{"formula": "scheelite-type calcium molybdate", "sg": "I41/a", "case": "Sr on the Ca site (Sr_Ca), 25% Sr substitution", "xc": "hybrid DFT (HSE06)", "a-axis length [angstrom]": 5.289, "cell length c [angstrom]": 11.61, "mean distance between the dopant and its 8 nearest neighbours [angstrom]": 2.556, "atomic volume change ΔΩ/Ω_0 [%]": 3.149}
{"formula": "Ti6In2N(10-10) slab", "sg": "P-3m1", "case": "15.3 Å thick film", "xc": "DFT (r2SCAN)", "average distance from each atom to its closest neighbor [angstrom]": 2.262, "height difference between the highest and lowest nuclei in the film [angstrom]": 13.82, "min. internuclear distance [angstrom]": 2.012}
{"formula": "Sn2GeSe4", "sg": "C2/m", "xc": "hybrid DFT (HSE06)", "mean atomic volume [Å^3/atom]": 25.9}
{"formula": "MgRh3B", "sg": "C2", "case": "Cu substituting for Mg, 1 in 6", "xc": "DFT (r2SCAN)", "a-axis length [angstrom]": 5.600, "b lattice parameter [angstrom]": 8.154, "cell length c [angstrom]": 2.863, "average distance from the dopant atom to the nearest neighboring atom [angstrom]": 2.178, "atomic volume change ΔΩ/Ω_0 [%]": -1.054}